formula & system & theory & remark & result \\
\hline
amorphous SiO$_2$ functionalized with Si-CH$_3$ at 4.1 groups per nm² & etch step (*O)2Si(CH3)2 + HF(g) → (*O)2SiF(CH3) + CH4(g) (HF replacing CH3), at the silicon atom that originally has 1.64 and 1.65 Å Si-O bonds and 1.84 and 1.85 Å Si-C bonds, losing the 1.84 Å bond, 1.45 nm² per cell & HSE06-D3(BJ)//r2SCAN+rVV10 with a ωB97M-V cluster correction & not checked against measurements; one patch of a glass that a learned potential made; one site of one small amorphous model & adsorption energy ΔE$_{ads}$ of the unreacted species (more negative = more strongly bound) -0.37 eV \\
bare Si(001)-2×1 surface & reaction SnH4(g) → SnH3* + H* (dissociative adsorption) at the two atoms of one dimer (bare Si and bare Si), 2.36 nm² slab cell & HSE06-D3(BJ)//r2SCAN+rVV10 & not checked against measurements & E$_{ads}$ of the unreacted molecule (negative = bound) -0.81 eV; energy of reaction, from isolated reactants to product -2.69 eV \\
(0001) surface of β-Si$_3$N$_4$ terminated by OH (6.0 nm⁻²) and NH (6.0 nm⁻²) & etch step (*N)2(*NH)Si(OH) + HF(g) → (*N)(*NH)SiF(OH) + *NH (HF breaking the Si-N back bond (to *N)), periodic slab with a lateral area of 1.50 nm² & r2SCAN+rVV10 & not checked against measurements; the surface is metastable, as it has a lower form & adsorption energy ΔE$_{ads}$ of the unreacted species (more negative = more strongly bound) -0.55 eV; ΔE$_{rxn}$ from isolated reactants to product -0.15 eV; reaction energy at the most favourable site found (product relative to separated reactants) -0.35 eV \\
Ge(110) with H termination away from the reaction site & reaction PH3(g) → PH2* + H* (dissociative adsorption) at two bonded surface atoms (bare Ge and bare Ge), 1.36 nm² slab cell & rev-vdW-DF2//r2SCAN+rVV10 & not checked against measurements & E$_{ads}$ of the unreacted molecule (negative = bound) -0.68 eV; energy of reaction, from isolated reactants to product -1.23 eV \\
H-precovered Si(001)-(2×1), reaction site excepted, with one Ge atom as the nearest non-bonded top-layer neighbour of like type & reaction Ge2H6(g) → GeH3* + GeH3* (dissociative adsorption) at the two atoms of one dimer (bare Si and bare Si), 2.36 nm² slab cell & HSE06-D3(BJ)//r2SCAN+rVV10 & not checked against measurements & E$_{ads}$ of the unreacted molecule (negative = bound) -0.72 eV; energy of reaction, from isolated reactants to product -2.89 eV \\
pristine GaN(10-10) surface & etch step *GaCl + Cl2(g) → *GaCl-Cl + Cl (on 1 N) (Cl2 splitting its Cl-Cl bond; once the site has reacted with 1 Cl2), lateral cell area of 0.99 nm² & RPBE//r2SCAN+rVV10 & not checked against measurements & adsorption energy E$_{ads}$ prior to reaction, with negative values for exothermic adsorption -0.23 eV \\
F-terminated β-Ga$_2$O$_3$(010) (11.6 F/nm²) & ligand transfer F* + GaCl3 → Cl* + GaFCl2, which hands Cl to a top Ga atom (originally bonded to 3 F and 2 O), lateral cell area of 1.37 nm² & r2SCAN+rVV10 & not checked against measurements; the surface is metastable, as it has a lower form & adsorption energy E$_{ads}$ prior to reaction, with negative values for exothermic adsorption -2.00 eV; reaction energy from the separated reactants to the adsorbed products, before desorption -1.54 eV \\
diamond(111), with one H on each top C atom & reaction C-H* + Hf(NMe2)4 → C-Hf(NMe2)3* + HNMe2 (ligand exchange on a hydrogen-ended surface), 0.88 nm² cell & rev-vdW-DF2//r2SCAN+rVV10 & not checked against measurements; crowded by its periodic images & E$_{ads}$ of the unreacted molecule (negative = bound) -0.63 eV \\
HfOF$_2$ in amorphous form & ligand transfer F* + AlCl(CH3)2 → CH3* + AlFCl(CH3), which hands CH3 to a top Hf atom (originally bonded to 6 F), lateral cell area of 1.39 nm² & HSE06-D3(BJ)//r2SCAN+rVV10 & not checked against measurements; one site of one small amorphous model & adsorption energy E$_{ads}$ prior to reaction, with negative values for exothermic adsorption -2.01 eV; reaction energy at infinite separation of both reactants and products 0.39 eV; reaction energy from the separated reactants to the adsorbed products, before desorption -2.06 eV; product desorption energy 2.45 eV \\
MgF2(110) & ligand transfer F* + Hhfac → hfac* + HF, which hands hfac to a top Mg atom (originally bonded to 5 F), 1.58 nm² cell & rev-vdW-DF2//r2SCAN+rVV10 & not checked against measurements & adsorption energy E$_{ads}$ prior to reaction, with negative values for exothermic adsorption -1.24 eV; ΔE$_r$ between separated reactants and separated products, surface in its lowest-lying structure found -0.41 eV \\
m-ZrO$_2$(-111), clean surface & ligand transfer O* + Hacac → O-H* + acac*, which hands acac to a top Zr atom (originally bonded to 6 O), lateral cell area of 1.33 nm² & HSE06-D3(BJ)//r2SCAN+rVV10 & not checked against measurements & adsorption energy E$_{ads}$ prior to reaction, with negative values for exothermic adsorption -1.68 eV; reaction energy referenced to the separated reactants -2.50 eV; reaction energy (from the separated reactants to the product, in the surface's lowest form found) -2.64 eV \\
amorphous InGaZnO$_4$ with 6.9 OH/nm² & reaction O-SnMe(NMe2)2* + H2O → O-SnMe(NMe2)(OH)* + HNMe2 (co-reactant's ligand exchange; following O-H* + SnMe(NMe2)3 → O-SnMe(NMe2)2* + HNMe2; the grafted Sn is bonded to two O of the surface), 1.16 nm² slab cell & RPBE//r2SCAN+rVV10 & not checked against measurements; one patch of a glass that a learned potential made & E$_{ads}$ of the unreacted molecule (negative = bound) -0.39 eV; E$_{rxn}$ (separated products vs. separated reactants) -0.64 eV; E(separated products, best site found) − E(separated reactants) -0.22 eV; reaction energy from separated reactants to adsorbed products, before desorption -0.51 eV; desorption energy of the gaseous product -0.12 eV \\
bilayer-stepped 4H-SiC(0001):H surface & reaction NH2(g) + H* → NH3(g) (abstraction by a radical) at a surface C atom at a step's edge, 2.62 nm² slab cell & RPBE//r2SCAN+rVV10 & not checked against measurements & E$_{ads}$ of the unreacted molecule (negative = bound) 0.00 eV; E$_{rxn}$ (separated products vs. separated reactants) -0.51 eV; reaction energy from separated reactants to adsorbed products, before desorption -0.48 eV; desorption energy of the gaseous product -0.03 eV \\
clean Si$_{0.75}$Ge$_{0.25}$(001)-(2×1) at the in-plane lattice constant of Si (−1.0% strain) & reaction BH3(g) → BH2* + H* (dissociative adsorption; BH2 goes to the Ge atom and H to the Si atom) at the two atoms of one dimer (bare Si and bare Ge), 2.36 nm² slab cell & RPBE//r2SCAN+rVV10 & not checked against measurements; one random arrangement of the alloy & E$_{ads}$ of the unreacted molecule (negative = bound) -1.26 eV \\
HfF$_4$ in amorphous form & ligand transfer F* + SiCl4 → Cl* + SiFCl3, which hands Cl to a top Hf atom (originally bonded to 6 F), lateral cell area of 1.39 nm² & RPBE//r2SCAN+rVV10 & not checked against measurements; one site of one small amorphous model & adsorption energy E$_{ads}$ prior to reaction, with negative values for exothermic adsorption 0.32 eV; reaction energy at infinite separation of both reactants and products -0.13 eV; reaction energy from the separated reactants to the adsorbed products, before desorption 0.49 eV; product desorption energy -0.62 eV \\
pristine rutile TiO$_2$(110) & etch step CH3Cl(g) → CH3 (on 1 O) + Cl (on 1 Ti) (CH3Cl breaking its C-Cl bond), lateral cell area of 1.15 nm² & RPBE//r2SCAN+rVV10 & not checked against measurements; sensitive to the slab's thickness & adsorption energy E$_{ads}$ prior to reaction, with negative values for exothermic adsorption 0.05 eV; reaction energy referenced to the separated reactants -0.37 eV \\
β-ZrF$_4$ (100) facet & ligand transfer F* + SiCl4 → Cl* + SiFCl3, which hands Cl to a top Zr atom (originally bonded to 6 F), lateral cell area of 1.54 nm² & rev-vdW-DF2//r2SCAN+rVV10 & not checked against measurements & adsorption energy E$_{ads}$ prior to reaction, with negative values for exothermic adsorption -0.35 eV; reaction energy from the separated reactants to the adsorbed products, before desorption -0.40 eV; ΔE$_r$ between separated reactants and separated products, surface in its lowest-lying structure found -0.21 eV \\
chlorinated monoclinic HfO$_2$(-111) surface at a Cl coverage of 9.2 nm⁻² & ligand transfer Cl* + CH3COOH → CH3COO* + HCl, which hands CH3COO to a top Hf atom (originally bonded to 4 O and 3 Cl), lateral cell area of 1.31 nm² & rev-vdW-DF2//r2SCAN+rVV10 & not checked against measurements; includes the strain of a crowded layer & adsorption energy E$_{ads}$ prior to reaction, with negative values for exothermic adsorption -0.55 eV; ΔE$_r$ between separated reactants and separated products, surface in its lowest-lying structure found -0.62 eV \\
fluorinated hexagonal wurtzite (P6_3mc) ZnO(10-10) with 11.9 F/nm² & ligand transfer F* + TiCl4 → Cl* + TiFCl3, which hands Cl to a top Zn atom (originally bonded to 4 F and 1 O), lateral cell area of 1.34 nm² & rev-vdW-DF2//r2SCAN+rVV10 & not checked against measurements; a ligand has nearly transferred in the adsorbed state; the surface is metastable, as it has a lower form & adsorption energy E$_{ads}$ prior to reaction, with negative values for exothermic adsorption -0.84 eV \\
bare Ir(111) & reaction Pt(MeCp)Me3 → C9H15Pt* + H* (dissociative adsorption), 1.02 nm² cell & RPBE//r2SCAN+rVV10 & not checked against measurements & E$_{ads}$ of the unreacted molecule (negative = bound) 0.45 eV; energy of reaction, from isolated reactants to product 0.63 eV; reaction energy relative to the separated reactants, product at the best site found 0.54 eV \\
bare (010) surface of α-MoO$_3$ & etch step ClF3(g) → ClF2 (on 1 O) + F (on 1 Mo) (ClF3 breaking its Cl-F bond), lateral cell area of 1.29 nm² & ωB97M-V//r2SCAN+rVV10 & not checked against measurements; the slab may be too thin & adsorption energy E$_{ads}$ prior to reaction, with negative values for exothermic adsorption -0.34 eV; reaction energy referenced to the separated reactants 0.31 eV \\